First-principles data

Formula  Symmetry  System  Method  Remark  Result
thermal ALD of Ni2Si on Ni-terminated δ-Ni2Si(100) (axes b < a < c) from Ni(iPr-dad)2, then Si2Cl6, then H2  -  doses: 10 Pa for 2 s then 100 Pa for 10 s then 100 Pa for 10 s, with 5 s purges, iPr-dad: 1,4-diisopropyl-1,4-diazabutadiene  a mean-field microkinetic model on rev-vdW-DF2 (worse than guessing on published processes)  this model missed its lab check; growth from the precursor alone may be false; the model has no sink for the precursor's carbon, so any that stays limits growth; some by-products' volatility is assumed; self-limited growth, off the film's composition, with solid Si3N4 favoured  net Ni GPC at 200 °C 0.92 atoms/nm²; net Si GPC at 200 °C 0.88 atoms/nm²
gaseous BFCl2  -  name: dichlorofluoroborane  ωB97M-V//ωB97X-D3(BJ)  -  B 2p character of the added electron's orbital in the geometry-optimised anion 36 %; B 2s character of the added electron's orbital in the geometry-optimised anion 24 %; Cl 3p character of the added electron's orbital in the geometry-optimised anion 20 %; F 2p character of the added electron's orbital in the geometry-optimised anion 6 %; excess-electron MO fraction outside the free atoms' occupied AO shells (optimized anion) 15 %; r.m.s. radius of the attached electron's orbital in the geometry-optimised anion 1.9 Å
amorphous In-Ga-Zn oxide (In:Ga:Zn = 3:1:2)  -  Ga atom (bonded to 4 O; 3.80 Å from the defect) at an O vacancy holding one H (charge -1; as H on metal; the missing O was bonded to 3 In; nearest metals In at 1.5 Å, In at 2.2 Å, Ga at 2.5 Å, In at 2.7 Å and In at 3.5 Å)  r²SCAN  such values missed their lab check; a learned potential made the glass; it may ionize in a larger cell; metals trap two of the electrons, and in HSE06 such forms are almost never as stable as charge +1; includes a lasting rearrangement of the glass; the sign means little, as η is near 1  C_Q(⁷¹Ga) 17.6 MHz; electric field gradient asymmetry parameter 1
clean W(110)  -  reaction HfCl4 → HfCl3* + Cl* at a full inhibitor layer of iodoethane (bound by EtI → C2H4* + I* + ½ H2; 2.7 per nm²), less one molecule per cell,, 1.48 nm² cell, gas at 10 Pa  transition-state theory on r2SCAN+rVV10  not checked against measurements; a lower path may exist; from a constrained structure, not a true saddle; the inhibitors move aside, over an unknown barrier; the reference layer relaxed to a lower form; the top may be a constrained point on the way into the layer; with estimated vibrations  log10(r_net / s⁻¹) per site at 150 °C, competing reactions neglected -2.8; log10(r_net / s⁻¹) per site at 250 °C, competing reactions neglected 0.3; log10(r_net / s⁻¹) per site at 350 °C, competing reactions neglected 1.9
hydroxylated α-Al2O3(0001) slab carrying 15.3 bridging OH groups per square nanometer of surface  -  surface O atom (bonded to Al, and to Mo of the adsorbate; 0.6 Å above the adsorbate-free surface's top heavy atom) beside the adsorbed product of the step O-MoF5* + H2O → O-MoF4(OH)* + HF (earlier: MoF6 binds at O-H and loses F as HF), coverage 0.73 per nm²  r2SCAN ΔSCF on r2SCAN+rVV10 geometries  its lab check passed, but had no case like this; the product may have lower forms  initial-state contribution to the O 1s core-level shift relative to the substrate peak 2.73 eV
amorphous In-Ga-Zn-O (In:Ga:Zn = 1:2:1)  -  In atom (with a share of the trapped electrons; neighbours O at 2.23, 2.24 and 2.33 Å; nearest metal Zn at 3.00 Å; 2.3 Å from the defect) at an O vacancy holding one H (charge -1; as H on metal; the missing O was bonded to 3 In and 1 Ga; nearest metals Ga at 2.3 Å, In at 2.3 Å, In at 2.4 Å, In at 2.5 Å and Zn at 3.1 Å)  r²SCAN  a learned potential made the glass; it may ionize in a larger cell; metals trap two of the electrons, and in HSE06 such forms are almost never as stable as charge +1; includes a lasting rearrangement of the glass  number of s electrons gained within the atom's sphere on introducing the defect 0.35
α-quartz SiO2  -  (Sn_{Si}–F_{O}) defect complex, charge +1  r²SCAN  -  Q_O (Bader, single atom at r = 2.0 Å from the defect centre) -1.37 e; q_Bader(O) averaged over 2 atoms 2.1 Å from the defect center -1.39 e; Q_Si (Bader, single atom at r = 2.9 Å from the defect centre) 3.24 e; q_Bader(Si) averaged over 2 atoms 3.3 Å from the defect center 3.23 e; Q_Si (Bader, single atom at r = 3.4 Å from the defect centre) 3.22 e; Q_O (Bader, single atom at r = 3.4 Å from the defect centre) -1.61 e
single Ta atom on suspended single-layer 1T-PtSe2 with one V_Se in the top face  -  where it lands from below  r2SCAN+rVV10  this method missed its lab check  atom height above the monolayer mid-plane -2.11 Å
InGaZnO4  P2/m  point defect V_{Ga}, Ga and Zn ordered in rows, charge -2, spin 1/2, about Cs symmetry, nucleus: Ga with 5 O at 1.81 to 2.15 Å, 2.15 Å from the atom with the most spin  DD-PBE0 on HSE06 geometries  this charge is never the stable one; a lower, rearranged state exists; the state is in doubt; the isotropic part lacks core polarization  isotropic hf interaction constant a of ⁶⁹Ga -53.3 MHz; ⁶⁹Ga anisotropic hyperfine parameter b (A∥ = a + 2b) -0.85 MHz
the aqueous reaction HF + GeCl(OH)3 → HCl + GeF(OH)3  -  undissociated molecules at 1 mol/L in pure water, no explicit solvent  PBE0-D3(BJ)/SMD//B3LYP-D4  checked against only a few measurements; the continuum hydrates HF too weakly  ΔG_rxn at 25 °C 10.8 kJ/mol
fragmentation of gaseous Ru(PF3)4 into Ru(PF3)3 and PF3⁻ upon electron capture  -  -  B2GP-PLYP-D3(BJ)//ωB97X-D3(BJ)  not checked against measurements; a ground state's spin is unsure  thermodynamic threshold energy at 0 K 2.36 eV
reaction Ru(tmm)(CO)3* → Ru(tmm)(CO)2* + CO* on Ru(0001) precovered with 3.1 tmm per nm²  -  1.59 nm² cell, tmm: trimethylenemethane  harmonic transition-state theory on RPBE//rev-vdW-DF2  getting through the layer probably has a higher barrier; may be too fast, as any rise to the separated fragments isn't counted; the reactant is unbound in this method, so this means little  200 °C forward rate constant, log10(k/s⁻¹) -28.4; 300 °C forward rate constant, log10(k/s⁻¹) -21.7; 400 °C forward rate constant, log10(k/s⁻¹) -17.1
the reaction TiF4(g) + 4 SiH2I2(g) → TiSi2(s) + 2 SiF2(g) + 4 H2(g) + 4 I2(g)  -  -  r2SCAN+rVV10//rev-vdW-DF2  this method missed its lab check, putting depositions too far uphill  electronic energy change of the reaction, ΔE 8.20 eV; ΔG_rxn (200 °C, each gas at 1 bar) 5.24 eV; ΔG_rxn (300 °C, each gas at 1 bar) 4.69 eV; ΔG_rxn (400 °C, each gas at 1 bar) 4.13 eV
H2/m-HfO2(-111), hydroxylated (terminal OH: 2.3 nm⁻², bridging OH: 2.3 nm⁻², H2O: 2.3 nm⁻²)  -  coverage 0.76 per nm², intact  r2SCAN+rVV10  not checked against measurements  adsorption energy (negative if bound) -0.15 eV
SiCl4/Mo(321) adsorption system  -  -  rev-vdW-DF2  this method missed its lab check on binding energies; some starts fell apart, so it may be short-lived  G_ads (harmonic), 10 Pa, 200 °C 0.38 eV; G_ads (harmonic), 10 Pa, 300 °C 0.61 eV; G_ads (harmonic), 10 Pa, 400 °C 0.83 eV
isolated S⁰–As⁰ atom pair  -  lowest electronic state found, positive if the As end is positive  scalar-relativistic r2SCAN  -  μ at 0.2 Å separation -0.14 D; μ at 0.25 Å separation -2.01 D; μ at 0.3 Å separation -3.31 D; μ at 0.35 Å separation -2.74 D; μ at 0.4 Å separation -1.75 D; μ at 0.45 Å separation -1.98 D